Computed values

Compound & Space group & System & Method & Remark & Result \\
\hline
wurtzite OZn & - & Al-on-Zn substitution adjacent to a Mg-on-Zn substitution, charge +1, Cs symmetry, local vibrational mode: the 5th highest of 9, in a phonon gap & r2SCAN & its lab check passed, but had no case like this & Δω_harm (²⁴Mg → ²⁶Mg at the defect Mg) -2.8 1/cm; ¹⁶O → ¹⁸O isotope shift of the harmonic frequency for an O atom 1.79 Å from the defect Al atom -4.2 1/cm \\
amorphous Ga-Zn-O with Ga:Zn = 1:5 & - & O atom (bonded to 1 Ga and 3 Zn; 2.89 Å from the defect) at interstitial H (charge +1; as a hydroxyl; nearest metals Ga at 2.4 Å, Zn at 2.4 Å, Zn at 2.5 Å, Ga at 2.6 Å and Zn at 2.7 Å) & HSE06 on r2SCAN geometries & such values missed their lab check; a learned potential made the glass; the sign means little, as η is near 1 & ¹⁷O quadrupole coupling C_Q (eQV_zz/h) -3.20 MHz \\
amorphous Ga-Zn oxide (Ga:Zn = 1:2) & - & O atom (bonded to 2 Ga and 1 Zn; 3.58 Å from the defect) at an O vacancy holding one H (charge +1; as H on metal; the missing O was bonded to 1 Ga and 2 Zn; nearest metals Ga at 1.7 Å, Zn at 1.9 Å, Zn at 3.3 Å, Zn at 3.3 Å and Ga at 3.3 Å) & r2SCAN & such values missed their lab check; a learned potential made the glass & ¹⁷O quadrupole coupling C_Q (eQV_zz/h) 4.79 MHz; EFG asymmetry parameter η 0.80 \\
α-PdCl₂(110) surface & - & reaction Pd(C2H5)2* → Pd vacancy + Pd(C2H5)2(g) at a top Pd atom (originally bonded to 4 Cl), 1.55 nm² slab cell & r2SCAN+rVV10 & not checked against measurements; a state may be metastable & etch product desorption energy 3.62 eV \\
bare (100) facet of CoO & - & reaction Co(CH3COO)2* + 2 H* (on O) → Co vacancy holding 2 H + Co(CH3COO)2(g) at a top Co atom (originally bonded to 5 O), 1.42 nm² slab cell & rev-vdW-DF2//r2SCAN+rVV10 & not checked against measurements; a structure isn't fully relaxed; another spin state is close in energy; its electronic state is in doubt & etch product desorption energy 3.01 eV \\
W & Pm-3n & Fe on W's site, the lowest of the inequivalent sites & PBEsol on r2SCAN geometries & not checked against measurements & heat of solution of Fe from bulk iron 0.34 eV \\
Ru/a-Al₂O₃/Ru junction with (0001)-oriented electrodes & - & model's 7 Ru atoms bonded to nine Ru in the electrode in a stack & PBEsol on r2SCAN geometries & atoms' shifts narrowly missed their lab check; one small model of the interface; the stack has a lower, rebuilt form & mean Ru 3d binding energy minus its electrode-interior mean in the initial-state picture -0.27 eV; Ru 3d ΔBE (initial state, min) vs. the electrode-interior average -0.29 eV; max. initial-state Ru 3d BE shift vs. the mean BE inside the electrode -0.22 eV \\
Si₀.₅Ge₀.₅(100)-p(2×2) buckled dimers + 8.2 Cl/nm² (adsorbed on the bare surface) & - & removal of one surface atom as SiCl4(g), 1.23 nm² slab cell & RPBE//r2SCAN+rVV10 & not checked against measurements; a rebuilt layer, which a real surface needn't reach; an upper bound; one random arrangement of the alloy & minimum removal energy over the sites sampled, any ligands coming from the surface 1.35 eV \\
zinc-blende ZnS(110), with one H2S for each top Zn, a third of them split into SH and H & - & etch step *Zn + *SH + HF(g) + H2O(g) → *Zn-F + H2O(g) + H2S(g) (HF turning SH into H2S, with H2O as the proton's relay), 1.22 nm² cell & r2SCAN+rVV10 & the reference surface relaxed to a lower form & Bader charge of the reacting S atom in the activated complex -0.34 e; Bader charge of the reacting F atom in the activated complex -0.80 e; Bader charge of the reacting O atom in the activated complex -1.21 e \\
clean In₀.₅Ga₀.₅As(110) slab & - & C atom (bonded to 3 H and C; one of 2 alike) of intact adsorbed acetylacetone (enol), adsorbed at an areal density of 0.69/nm² & r2SCAN ΔSCF on r2SCAN+rVV10 geometries & not checked against measurements; the alloy is an ordered stand-in; less sure, as electrons probably drifted into a level that the hole pulls down & core-level C 1s binding-energy shift relative to C bonded to 3 H and C in gaseous Hacac, a mean over 2 such atoms -0.68 eV; final-state (screening) part of the C 1s shift (relative to C bonded to 3 H and C in gaseous Hacac, a mean over 2 such atoms) -1.67 eV \\
gas-phase reaction MoO2Br2 + SiF(OSiH3)3 → MoO(OSi(OSiH3)3)Br2F & - & second reactant: a molecular model of a fluoride; surface modeled: silica & ωB97M-V//ωB97X-D3(BJ) & not checked against measurements & ΔH_rxn at 298 K -6.9 kJ mol⁻¹; ΔG of reaction at 100 °C and 1 bar 68.6 kJ mol⁻¹; ΔG of reaction at 200 °C and 1 bar 89.0 kJ mol⁻¹; ΔG of reaction at 300 °C and 1 bar 109.3 kJ mol⁻¹; ΔG of reaction at 400 °C and 1 bar 129.3 kJ mol⁻¹ \\
ordered Sc₀.₁₂₅Al₀.₈₇₅N & #8 & Cd-on-Al substitution, alloy with ordered site occupancy, 2a crystallographic site with 4 adjacent nitrogen atoms, 1.91 Å away on average & r2SCAN with HSE06 band edges & this method missed its lab check & most positive stable charge 0.00 e; minimum stable charge state -1 e \\
monoclinic ZrO₂(-111) hydroxylated to 4.5 bridging OH/nm² & - & reaction O-H* + HfCp(NMe2)3 → O-Hf(C5H5)(NMe2)2* + HNMe2 (first ligand exchange), A_cell = 1.33 nm² & transition-state theory on r2SCAN+rVV10 & this method missed its lab check on barriers & log10 k for the surface reaction of the adsorbed reactant (k in s⁻¹, 100 °C) 9.3; log10 k for the surface reaction of the adsorbed reactant (k in s⁻¹, 200 °C) 10.1; log10 k for the surface reaction of the adsorbed reactant (k in s⁻¹, 300 °C) 10.6; log10 k for the surface reaction of the adsorbed reactant (k in s⁻¹, 400 °C) 11.0 \\
amorphous Ga-Zn-O with Ga:Zn = 2:1 & - & Zn atom (with a share of the trapped electrons; neighbours O at 2.02 and 2.14 Å; H at 1.75 Å; nearest metal Ga at 2.42 Å; 1.16 Å from the defect) at an O vacancy with one H 2.3 Å away (charge -1; as H on metal; the missing O was bonded to 2 Ga and 1 Zn; the metals nearest to the vacant site are Zn at 1.2 Å, Ga at 1.7 Å, Ga at 2.5 Å, Ga at 3.0 Å and Ga at 3.1 Å) & LAK on r2SCAN geometries & such values missed their lab check; a learned potential made the glass; metals trap two of the electrons & ⁶⁷Zn quadrupolar coupling constant C_Q 20.1 MHz; EFG asymmetry parameter η 0.88 \\
Ge(001)-(2×1)-Cl surface & - & reaction P(SiH3)3(g) + Cl* → P(SiH3)2* + SiH3Cl(g) (exchange with a surface group; the two bonds swap partners) at a surface Sn atom next to Ge, in-plane supercell area 2.56 nm² & transition-state theory on r2SCAN+rVV10 & not checked against measurements & log10 of the gas-surface reaction rate in s⁻¹ per free site at a reactant gas pressure of 1 Torr and 300 °C -3.5; log10 of the gas-surface reaction rate in s⁻¹ per free site at a reactant gas pressure of 1 Torr and 400 °C -3.1; log10 of the gas-surface reaction rate in s⁻¹ per free site at a reactant gas pressure of 1 Torr and 500 °C -2.8; log10 k (s⁻¹) for barrier crossing from the adsorbed state, 300 °C 5.8; log10 k (s⁻¹) for barrier crossing from the adsorbed state, 400 °C 6.7; log10 k (s⁻¹) for barrier crossing from the adsorbed state, 500 °C 7.5 \\
silver interstitial in amorphous Zr₂Al₂O₇ & - & EF = (E_VBM + E_CBM)/2 & PBEsol on r2SCAN geometries & not checked against measurements; a learned potential made the glass & stable charge state q 1 e \\